Relaxed structures from a DFT study of an O vacancy near the interface of amorphous ZrO2 on amorphous Al2O3

They can include metastable forms and reference structures, such as a clean host or a free molecule. Learned potentials proposed many of the starting structures, and made any amorphous part.

A reaction's end (Al52H2O157Zr40), relaxed in r2SCAN:
251
Lattice="11 0 0 0 11 0 0 0 23.5601" pbc="T T T"
Al 3.293 7.127 0.015
O 0.729 4.501 0.107
Zr 0.036 6.544 0.157
Zr 4.645 2.293 0.414
Zr 1.14 9.468 0.37
O 2.363 0.148 0.537
O 9.647 3.08 0.484
O 3.731 5.403 0.499
O 7.123 7.247 0.546
Zr 8.146 1.822 0.805
Zr 4.499 9.976 0.951
O 10.104 8.278 1.102
Zr 8.063 8.911 1.113
O 1.712 7.551 1.197
O 4.404 7.775 1.33
O 7.483 4.94 1.524
O 8.586 10.958 1.479
O 0.914 1.917 1.649
Zr 5.362 5.786 1.84
O 6.295 9.793 1.792
O 4.346 1.129 1.986
O 5.039 3.712 1.97
Zr 0.05 3.775 2.148
O 10.247 5.781 2.061
O 0.869 9.789 2.4
O 6.993 1.687 2.584
O 3.427 9.896 2.649
Zr 2.199 0.625 2.747
O 1.637 4.32 3.078
Zr 2.977 7.942 3.116
Zr 10.677 8.05 3.102
O 8.452 8.965 3.204
Zr 8.341 5.26 3.304
O 3.931 6.17 3.308
O 6.662 6.582 3.38
Zr 7.362 10.839 3.396
O 9.494 3.473 3.506
Zr 5.2 2.464 3.608
O 1.299 7.053 3.804
O 3.368 1.634 4.14
O 7.004 3.955 4.279
O 9.377 6.868 4.298
O 8.93 0.52 4.502
O 1.073 0.833 4.469
Zr 2.62 5.11 4.624
O 4.407 4.005 4.656
O 6.255 9.642 4.699
Zr 7.43 7.875 4.862
O 10.848 9.013 4.924
O 3.456 8.454 5.013
O 6.441 1.502 5.125
Zr 8.352 2.501 5.101
Zr 10.627 10.911 5.523
O 1.845 3.466 5.636
O 7.423 6.061 5.897
Zr 2.431 1.511 6.044
Zr 5.763 4.793 6.024
O 1.409 5.974 6.143
O 10.009 5.078 6.179
Zr 10.623 7.16 6.158
Zr 4.679 9.454 6.15
O 4.196 0.423 6.263
O 10.113 2.059 6.288
O 8.666 8.609 6.27
O 4.022 5.922 6.423
H 6.176 8.131 6.507
O 7.661 3.405 6.778
O 1.376 10.936 6.809
Zr 0.612 4.143 7.121
O 4.802 3.206 7.162
Zr 5.779 1.392 7.411
O 1.06 8.175 7.371
O 9.94 10.499 7.501
O 7.798 0.808 7.581
Zr 8.412 5.203 7.654
Zr 2.718 6.901 7.696
Zr 7.875 9.642 7.803
O 1.572 2.39 7.897
O 3.741 8.729 7.939
O 5.873 10.257 7.872
O 6.317 5.241 8.015
O 9.809 6.861 7.956
Zr 9.533 1.64 8.256
O 9.955 3.759 8.458
O 1.536 5.369 8.509
Zr 0.715 9.869 8.474
H 7.742 7.779 8.636
O 3.919 0.941 8.8
Zr 5.012 4.144 9.051
O 6.114 2.367 9.234
O 4.065 6.016 9.437
O 0.013 0.781 9.498
Zr 4.287 10.026 9.544
O 8.425 5.496 9.7
O 8.577 9.711 9.699
Zr 2.213 1.752 9.752
O 3.154 3.616 9.837
O 2.163 10.399 9.84
Zr 9.353 7.439 9.938
O 0.011 8.714 10.029
O 8.888 2.151 10.12
O 2.224 7.396 10.166
O 5.798 8.529 10.184
Zr 2.069 5.336 10.474
O 5.8 10.973 10.64
O 0.746 3.742 10.655
Zr 9.555 4.056 10.653
Zr 4.505 7.23 11.045
O 5.585 4.033 11.088
O 10.562 6.079 11.108
Zr 5.649 1.887 11.175
Zr 7.257 9.684 11.258
Zr 10.125 0.823 11.446
O 3.714 1.558 11.421
O 3.639 9.059 11.426
Zr 1.518 8.924 11.534
O 8.355 7.891 11.626
O 1.267 1.438 11.732
O 8.128 0.432 12.009
O 8.232 4.442 12.226
O 3.214 5.965 12.183
O 6.14 6.555 12.232
O 10.139 2.682 12.282
Al 6.509 4.821 12.312
O 10.914 10.105 12.296
Al 0.843 3.161 12.358
Al 2.723 1.222 12.882
Al 10.734 6.286 12.877
O 6.438 2.173 13.017
O 1.11 7.456 13.002
O 0.634 4.778 13.21
Al 7.5 7.377 13.154
O 6.912 9.139 13.224
O 2.094 10.48 13.389
O 2.205 2.906 13.517
Al 8.092 1.383 13.582
O 9.075 6.358 13.71
O 4.235 0.652 13.817
Al 2.736 6.617 13.798
O 9.782 0.731 13.901
O 6.599 4.651 14.085
Al 0.302 10.684 14.055
Al 8.386 4.574 14.165
O 3.533 8.21 14.164
Al 3.552 10.031 14.428
Al 5.584 1.551 14.451
O 8.639 2.846 14.514
O 4.36 5.884 14.673
O 6.998 0.503 14.781
Al 1.509 4.09 14.821
O 6.75 7.326 14.935
Al 6.835 9.733 14.888
O 0.846 1.208 15.07
Al 10.218 2.126 15.109
O 1.929 5.838 15.232
Al 4.891 7.552 15.198
Al 5.378 4.639 15.331
O 10.815 9.643 15.399
O 10.828 3.835 15.501
O 5.163 9.512 15.477
O 5.186 2.841 15.602
O 8.22 9.187 15.84
O 8.422 5.225 15.984
O 3.047 10.807 15.951
Al 8.197 7.313 16.088
Al 2.177 1.345 16.214
O 2.379 3.2 16.153
O 9.974 7.084 16.39
O 9.648 1.226 16.529
Al 9.327 10.425 16.542
Al 10.239 5.192 16.608
Al 0.051 8.456 16.68
O 4.305 7.367 16.866
Al 2.258 6.253 16.974
O 5.849 4.909 17.077
Al 4.343 10.303 17.165
O 1.621 7.92 17.323
Al 5.493 2.414 17.354
O 5.277 0.743 17.463
Al 7.635 4.668 17.517
O 0.716 5.501 17.531
O 7.237 2.856 17.558
O 7.355 7.174 17.685
Al 8.503 1.658 17.761
O 10.343 9.69 17.819
O 8.017 10.978 17.817
O 2.469 1.552 17.924
Al 2.515 3.393 17.945
Al 5.61 7.633 18.001
O 9.576 4.373 18.112
O 3.184 5.18 18.063
O 5.537 9.354 18.21
O 2.969 10.071 18.379
O 4.386 3.17 18.597
Al 4.89 4.99 18.635
Al 2.127 8.655 18.856
Al 6.891 10.233 18.905
O 1.154 3.541 19.127
Al 0.143 5.044 19.205
O 9.128 2.054 19.333
O 7.612 5.125 19.262
Al 2.677 0.505 19.426
O 5.313 6.592 19.365
Al 10.686 10.37 19.419
Al 8 6.966 19.464
O 0.847 0.627 19.727
O 9.726 6.867 19.668
O 7.646 8.844 19.727
Al 8.809 3.839 19.774
O 0.687 8.986 19.844
O 1.117 6.248 20.137
O 3.058 7.917 20.128
O 6.697 0.424 20.282
Al 0.983 2.298 20.373
O 5.343 4.434 20.442
O 2.735 1.986 20.468
Al 3.964 3.205 20.552
Al 0.004 7.554 20.604
O 9.446 10.773 20.581
Al 8.26 1.276 20.726
O 10.257 4.239 20.727
O 3.764 10.636 20.734
Al 2.688 6.308 20.96
O 7.835 3.045 21.061
Al 5.707 6.084 21.167
O 7.265 6.954 21.209
O 2.971 4.526 21.298
Al 3.961 8.882 21.346
Al 5.272 0.305 21.44
Al 7.237 8.696 21.439
O 5.056 2.231 21.579
O 5.649 9.366 21.745
Al 6.365 3.475 21.825
O 4.312 6.956 21.911
O 0.438 2.395 22.079
O 0.035 8.076 22.314
Al 9.521 10.614 22.329
O 8.456 0.998 22.499
Al 10.347 3.849 22.529
O 6.346 5.08 22.597
O 1.934 6.348 22.607
O 8.384 9.295 22.642
O 9.412 5.506 22.91
O 3.095 8.933 22.99
Al 2.479 4.546 23.068
O 0.05 10.956 23.093
O 5.149 0.392 23.224
O 2.761 2.778 23.401
Al 1.286 1.527 23.465
O 6.592 2.717 23.483
Al 7.744 5.72 23.471

A reaction's end (Al52H2O157Zr40), relaxed in r2SCAN under constraints:
251
Lattice="11 0 0 0 11 0 0 0 23.5601" pbc="T T T"
O 0.696 4.502 0.131
Zr 0.007 6.553 0.15
Al 3.274 7.123 0.072
Zr 4.614 2.237 0.421
Zr 1.104 9.454 0.375
O 9.601 3.088 0.511
O 3.714 5.394 0.54
O 7.08 7.262 0.494
O 2.304 0.137 0.574
Zr 8.117 1.787 0.824
O 10.083 8.284 1.044
Zr 8.023 8.928 1.062
Zr 4.479 9.969 1.052
O 1.654 7.535 1.268
O 4.367 7.757 1.408
O 8.594 10.935 1.417
O 7.429 4.971 1.532
O 0.848 1.929 1.658
O 6.303 9.815 1.788
Zr 5.331 5.768 1.874
O 4.331 1.056 1.993
O 4.996 3.654 2.005
Zr 0.023 3.792 2.149
O 10.199 5.852 2.088
O 0.761 9.79 2.392
O 6.952 1.609 2.591
O 3.33 9.851 2.722
Zr 2.08 0.583 2.763
O 1.621 4.325 3.074
Zr 10.616 8.05 3.057
O 8.493 8.934 3.113
Zr 2.938 7.904 3.235
Zr 8.306 5.339 3.298
O 3.912 6.122 3.361
O 6.642 6.663 3.361
O 9.503 3.602 3.548
Zr 7.436 10.779 3.498
Zr 5.177 2.364 3.592
O 1.205 7.057 3.925
O 3.281 1.605 4.105
O 9.094 0.77 4.165
O 6.979 3.975 4.225
O 9.361 6.921 4.383
O 0.975 0.743 4.464
O 6.008 9.531 4.474
Zr 2.67 4.98 4.63
O 4.419 3.899 4.705
Zr 7.448 7.952 4.833
Zr 8.362 2.532 5.012
O 10.853 8.969 4.961
O 6.513 1.433 5.126
O 3.388 8.338 5.147
Zr 10.389 10.853 5.512
O 1.775 3.399 5.642
O 8.396 9.726 5.585
O 7.395 6.13 5.859
Zr 2.327 1.422 5.978
Zr 5.832 4.737 6.012
Zr 10.906 7.16 6.055
Zr 4.711 9.487 6.079
O 4.154 0.446 6.25
O 1.592 5.914 6.171
O 10.017 1.97 6.287
O 10.166 5.214 6.325
O 4.151 5.881 6.468
O 7.72 3.519 6.692
O 1.312 10.861 6.775
O 4.877 3.222 7.196
Zr 0.709 4.129 7.229
Zr 5.75 1.369 7.464
O 1.101 8.092 7.45
O 9.925 10.456 7.546
Zr 8.465 5.298 7.561
O 9.346 7.428 7.63
H 6.67 7.893 7.554
Zr 7.843 9.617 7.571
O 7.764 0.799 7.697
Zr 2.872 6.892 7.689
O 5.836 10.244 7.819
O 1.581 2.332 7.913
O 6.406 5.26 8.043
O 3.788 8.706 7.953
Zr 9.521 1.61 8.269
O 9.989 3.738 8.438
H 6.851 7.917 8.364
Zr 0.731 9.878 8.449
O 1.526 5.45 8.558
O 3.99 0.958 8.827
Zr 5.07 4.179 9.054
O 6.161 2.397 9.244
O 4.088 6.046 9.448
O 10.997 0.742 9.52
Zr 4.32 10.019 9.528
O 8.619 5.632 9.573
O 8.491 9.412 9.587
Zr 2.262 1.753 9.771
O 3.184 3.631 9.806
O 2.201 10.423 9.81
Zr 9.466 7.504 9.932
O 8.925 2.188 10.144
O 0.092 8.717 10.056
O 5.805 8.498 10.198
O 2.303 7.418 10.303
Zr 2.105 5.348 10.512
O 0.789 3.737 10.646
Zr 9.607 4.076 10.626
O 5.862 10.964 10.599
O 5.597 4.03 11.094
O 10.661 6.098 11.104
Zr 4.486 7.267 11.099
Zr 5.684 1.875 11.156
Zr 7.306 9.648 11.201
O 3.749 1.562 11.43
Zr 10.169 0.859 11.469
O 3.69 9.134 11.455
O 8.448 7.854 11.615
Zr 1.573 8.965 11.578
O 1.308 1.448 11.737
O 8.181 0.403 11.968
O 8.25 4.472 12.154
O 3.255 5.916 12.218
O 6.174 6.565 12.226
O 10.182 2.729 12.285
Al 6.524 4.832 12.299
O 10.941 10.12 12.302
Al 0.889 3.176 12.364
Al 2.76 1.225 12.894
Al 10.788 6.296 12.879
O 6.471 2.146 13
O 1.151 7.473 13.035
Al 7.553 7.362 13.136
O 0.7 4.793 13.207
O 6.982 9.119 13.188
O 2.118 10.48 13.393
O 2.235 2.899 13.534
Al 8.111 1.365 13.557
O 9.121 6.329 13.699
O 4.258 0.647 13.828
Al 2.759 6.599 13.816
O 9.812 0.748 13.876
O 6.632 4.646 14.064
Al 8.418 4.574 14.149
O 3.568 8.198 14.139
Al 0.32 10.686 14.063
Al 5.618 1.538 14.449
Al 3.583 10.02 14.427
O 8.656 2.845 14.481
O 4.388 5.881 14.676
O 7.032 0.48 14.757
Al 1.536 4.082 14.836
O 6.781 7.326 14.92
Al 6.863 9.707 14.856
O 0.856 1.203 15.08
Al 10.229 2.13 15.102
Al 4.919 7.548 15.194
Al 5.409 4.635 15.317
O 1.954 5.827 15.253
O 5.188 9.502 15.449
O 10.82 9.644 15.398
O 10.84 3.839 15.49
O 5.21 2.845 15.576
O 8.232 9.181 15.842
O 8.43 5.219 15.977
O 3.048 10.779 15.95
Al 8.206 7.312 16.094
Al 2.188 1.326 16.225
O 2.391 3.184 16.168
O 9.983 7.082 16.39
O 9.638 1.226 16.513
Al 9.325 10.424 16.545
Al 10.241 5.188 16.61
Al 0.058 8.457 16.683
O 4.322 7.377 16.86
Al 2.253 6.244 16.993
O 5.851 4.899 17.073
Al 4.347 10.297 17.165
Al 5.49 2.421 17.336
O 1.626 7.915 17.334
O 5.271 0.749 17.401
O 7.236 2.85 17.543
Al 7.639 4.659 17.509
O 0.71 5.497 17.544
O 7.356 7.162 17.682
Al 8.5 1.656 17.755
O 10.346 9.693 17.816
O 8.02 10.974 17.82
O 2.458 1.535 17.936
Al 2.515 3.378 17.961
Al 5.615 7.633 18.007
O 9.568 4.365 18.108
O 3.182 5.174 18.075
O 5.548 9.359 18.204
O 2.979 10.065 18.39
O 4.383 3.157 18.59
Al 4.889 4.981 18.637
Al 2.133 8.651 18.87
Al 6.907 10.217 18.913
O 1.143 3.536 19.135
Al 0.129 5.04 19.218
O 9.112 2.054 19.331
O 7.598 5.111 19.255
Al 2.662 0.495 19.444
O 5.307 6.588 19.366
Al 10.677 10.367 19.422
Al 7.999 6.942 19.461
O 0.835 0.623 19.742
O 9.729 6.838 19.659
O 7.657 8.82 19.717
Al 8.791 3.831 19.777
O 0.677 8.978 19.835
O 1.113 6.228 20.163
O 3.04 7.908 20.158
O 6.678 0.413 20.276
Al 0.967 2.297 20.387
O 5.317 4.427 20.442
O 2.72 1.987 20.474
Al 3.949 3.202 20.571
Al 0.001 7.544 20.594
O 9.428 10.778 20.571
Al 8.237 1.274 20.72
O 10.234 4.23 20.737
O 3.724 10.622 20.761
Al 2.678 6.3 20.999
O 7.807 3.039 21.058
Al 5.689 6.073 21.173
O 7.257 6.931 21.199
O 2.957 4.516 21.338
Al 5.249 0.274 21.445
Al 7.226 8.672 21.423
Al 3.94 8.868 21.384
O 5.037 2.212 21.591
O 5.641 9.35 21.703
Al 6.345 3.453 21.845
O 4.299 6.944 21.938
O 0.413 2.398 22.094
O 0.042 8.066 22.297
Al 9.501 10.623 22.323
O 8.435 1.006 22.492
Al 10.31 3.842 22.546
O 6.324 5.061 22.595
O 8.38 9.289 22.599
O 1.926 6.344 22.651
O 9.383 5.5 22.925
O 3.085 8.915 23.04
Al 2.459 4.535 23.104
O 0.039 10.95 23.073
O 5.083 0.338 23.227
O 2.732 2.763 23.432
Al 1.244 1.516 23.482
O 6.555 2.691 23.502
Al 7.706 5.728 23.466

A reaction's end (Al52H2O157Zr40), relaxed in r2SCAN:
251
Lattice="11 0 0 0 11 0 0 0 23.5601" pbc="T T T"
Al 3.293 7.122 0.016
O 0.735 4.494 0.104
Zr 0.045 6.539 0.145
Zr 1.152 9.46 0.377
O 2.378 0.144 0.548
Zr 4.65 2.321 0.454
O 9.662 3.065 0.494
O 3.735 5.402 0.506
O 7.134 7.224 0.56
Zr 8.145 1.829 0.832
Zr 4.51 9.977 0.928
O 10.125 8.272 1.111
Zr 8.071 8.892 1.136
O 1.726 7.539 1.177
O 4.414 7.786 1.317
O 7.522 4.899 1.53
O 8.583 10.962 1.5
O 0.92 1.899 1.66
O 6.301 9.797 1.788
Zr 5.374 5.815 1.851
O 4.352 1.181 2.023
O 5.07 3.75 1.998
Zr 0.054 3.76 2.148
O 10.277 5.787 2.07
O 0.94 9.732 2.412
O 7.011 1.712 2.639
O 3.485 9.933 2.642
Zr 2.22 0.625 2.762
O 1.66 4.294 3.047
Zr 2.988 7.994 3.118
Zr 10.723 7.963 3.099
O 8.431 8.954 3.205
Zr 8.353 5.256 3.319
O 3.967 6.242 3.349
O 6.723 6.57 3.329
Zr 7.364 10.834 3.393
O 9.523 3.478 3.543
Zr 5.191 2.539 3.671
O 1.366 6.958 3.737
O 3.34 1.702 4.159
O 9.411 6.856 4.309
O 7.038 3.988 4.381
O 8.919 0.528 4.532
O 1.054 0.771 4.471
O 4.397 4.123 4.646
Zr 2.532 5.181 4.6
O 6.25 9.688 4.747
Zr 7.363 7.874 4.891
O 10.985 8.944 4.896
O 3.307 8.598 5.015
Zr 8.356 2.499 5.129
O 6.401 1.55 5.179
H 5.513 7.286 5.399
Zr 10.598 10.812 5.529
O 1.818 3.508 5.618
Zr 5.628 5.188 5.935
O 7.53 6.074 5.907
Zr 2.363 1.505 6.022
O 8.771 8.838 6.07
O 4.114 0.365 6.243
O 1.303 6.049 6.154
Zr 10.467 7.233 6.218
Zr 4.679 9.387 6.156
O 10.189 2.064 6.281
O 9.985 5.163 6.318
O 3.821 5.954 6.506
H 6.537 8.362 6.782
O 1.323 10.911 6.829
O 7.915 3.244 6.962
O 4.799 3.262 7.093
Zr 0.612 4.157 7.121
Zr 5.688 1.417 7.325
O 7.729 0.773 7.501
O 0.868 8.19 7.485
O 9.889 10.586 7.547
Zr 7.835 9.723 7.637
Zr 8.378 5.151 7.683
Zr 2.554 6.963 7.756
O 1.607 2.406 7.882
O 6.285 5.294 7.92
O 3.691 8.721 7.947
O 5.793 10.301 7.886
O 9.356 7.112 7.952
Zr 9.418 1.738 8.181
O 10.013 3.789 8.521
Zr 0.649 9.961 8.523
O 1.432 5.392 8.553
O 3.893 0.967 8.804
Zr 4.978 4.146 8.962
O 6.085 2.381 9.165
O 4.041 6.011 9.448
O 10.98 0.849 9.495
O 8.367 9.31 9.506
Zr 4.276 10.044 9.515
Zr 2.197 1.776 9.75
O 8.428 5.508 9.729
O 3.159 3.63 9.807
O 2.144 10.43 9.859
Zr 9.437 7.384 10.018
O 8.84 2.172 10.123
O 2.181 7.398 10.146
O 5.784 8.493 10.136
O 10.977 8.766 10.095
Zr 2.083 5.329 10.489
O 5.806 10.96 10.644
O 0.781 3.725 10.682
Zr 9.569 4.021 10.665
O 5.605 4.043 11.033
Zr 4.512 7.221 11.034
Zr 5.632 1.905 11.104
O 10.619 6.07 11.137
Zr 7.238 9.63 11.217
Zr 10.172 0.829 11.444
O 3.71 1.586 11.416
O 3.644 9.051 11.405
Zr 1.535 8.931 11.559
O 8.402 7.883 11.656
O 1.276 1.434 11.755
O 8.2 0.332 11.954
O 8.248 4.444 12.223
O 3.205 5.976 12.186
O 6.16 6.549 12.209
O 10.148 2.681 12.283
Al 6.522 4.811 12.275
O 10.945 10.116 12.312
Al 0.861 3.155 12.383
Al 2.743 1.22 12.886
O 6.476 2.13 12.94
Al 10.756 6.277 12.919
O 1.117 7.459 13.028
O 0.645 4.766 13.234
Al 7.508 7.357 13.159
O 6.88 9.112 13.187
O 2.115 10.476 13.395
Al 8.116 1.353 13.533
O 2.223 2.9 13.535
O 9.087 6.34 13.721
O 4.255 0.648 13.805
Al 2.748 6.617 13.811
O 9.798 0.729 13.893
O 6.596 4.634 14.054
Al 0.319 10.684 14.068
Al 8.384 4.557 14.158
O 3.546 8.21 14.162
Al 5.616 1.553 14.403
Al 3.575 10.031 14.43
O 8.637 2.827 14.491
O 7.017 0.487 14.732
O 4.37 5.884 14.666
Al 1.519 4.081 14.84
O 6.762 7.316 14.926
Al 6.842 9.722 14.856
O 0.85 1.204 15.082
Al 10.213 2.117 15.113
O 1.94 5.831 15.242
Al 4.902 7.551 15.199
Al 5.387 4.633 15.316
O 10.822 9.639 15.405
O 10.831 3.82 15.509
O 5.179 9.508 15.47
O 5.211 2.83 15.57
O 8.226 9.182 15.816
O 3.063 10.807 15.949
O 8.421 5.209 15.98
Al 8.202 7.308 16.088
Al 2.187 1.34 16.22
O 2.395 3.195 16.163
O 9.978 7.076 16.39
O 9.64 1.215 16.527
Al 9.324 10.415 16.545
Al 10.237 5.181 16.612
Al 0.053 8.45 16.688
O 4.32 7.367 16.865
Al 2.256 6.245 16.984
O 5.853 4.896 17.067
Al 4.353 10.305 17.168
Al 5.498 2.414 17.334
O 1.625 7.913 17.327
O 5.285 0.744 17.457
O 7.242 2.846 17.55
Al 7.64 4.653 17.515
O 0.716 5.491 17.532
O 7.361 7.178 17.683
Al 8.5 1.645 17.766
O 10.339 9.683 17.825
O 8.015 10.964 17.817
O 2.477 1.544 17.928
Al 2.529 3.385 17.956
Al 5.617 7.636 18.004
O 9.578 4.361 18.112
O 3.189 5.18 18.071
O 5.541 9.357 18.216
O 2.975 10.067 18.377
O 4.395 3.167 18.588
Al 4.9 4.987 18.634
Al 2.134 8.651 18.858
Al 6.896 10.229 18.919
O 1.162 3.533 19.129
Al 0.149 5.033 19.208
O 9.123 2.045 19.337
O 7.614 5.118 19.257
Al 2.687 0.499 19.43
O 5.325 6.589 19.364
Al 10.69 10.366 19.428
Al 8.001 6.961 19.468
O 0.856 0.62 19.732
O 9.728 6.858 19.663
O 7.647 8.841 19.74
Al 8.813 3.833 19.778
O 0.692 8.979 19.842
O 1.125 6.243 20.13
O 3.068 7.913 20.127
O 6.706 0.419 20.294
Al 0.994 2.292 20.379
O 5.35 4.433 20.44
O 2.747 1.982 20.468
Al 3.976 3.202 20.555
Al 0.007 7.546 20.599
O 9.454 10.771 20.596
Al 8.267 1.272 20.743
O 10.265 4.229 20.727
O 3.779 10.632 20.733
Al 2.696 6.302 20.955
O 7.848 3.044 21.074
Al 5.715 6.077 21.173
O 7.269 6.951 21.21
O 2.979 4.519 21.298
Al 3.971 8.877 21.348
Al 5.277 0.315 21.453
Al 7.243 8.691 21.456
O 5.07 2.231 21.574
Al 6.373 3.468 21.834
O 5.654 9.367 21.776
O 4.319 6.952 21.91
O 0.448 2.384 22.084
O 0.031 8.064 22.306
Al 9.524 10.611 22.348
O 8.46 0.997 22.518
Al 10.355 3.837 22.533
O 6.355 5.073 22.601
O 1.94 6.34 22.598
O 8.39 9.289 22.659
O 9.42 5.489 22.913
O 3.095 8.931 22.981
Al 2.485 4.543 23.07
O 0.056 10.949 23.11
O 5.147 0.418 23.236
O 2.768 2.776 23.41
Al 1.296 1.519 23.476
O 6.597 2.714 23.496
Al 7.755 5.693 23.49
